{"formula": "CaAl2S4", "sg": "Cccm", "xc": "PET-OMAD-S (machine-learned potential)", "average volume per atom [Å^3/atom]": 21.2}
{"formula": "In3Nb2HfTi6", "sg": "Cmmm, #65", "case": "biaxially strained by +1.2% in the (001) plane", "xc": "r2SCAN", "average volume per atom [Å^3/atom]": 18.9}
{"formula": "NiPt2Fe", "sg": "P4/mmm, #123", "xc": "r2SCAN", "average volume per atom [Å^3/atom]": 13.5}
{"formula": "BeGeN2", "sg": "I-42d", "case": "+1.6% biaxial strain in the (001) plane", "xc": "PBEsol", "average volume per atom [Å^3/atom]": 9.4}
{"formula": "Ta2W2Al", "sg": "I4/mmm", "xc": "r2SCAN+rVV10", "average volume per atom [Å^3/atom]": 16.5}
{"formula": "Ba2GeO4", "sg": "I4/mmm, #139", "xc": "LDA", "average volume per atom [Å^3/atom]": 14.2}
{"formula": "WLuCa2O6", "sg": "C2/m, #12", "xc": "r2SCAN", "average volume per atom [Å^3/atom]": 12.8}
{"formula": "Al3N2As", "sg": "P3m1, #156", "xc": "r2SCAN-L", "average volume per atom [Å^3/atom]": 14.1}